Computed values

Q: What does PET-OMat-S (machine-learned potential) give for a Co substitutional on Ni in Ni1 Si2 Ti1 in Pmmm (1 in 8)?
A: The substitution energy is 0.1 eV.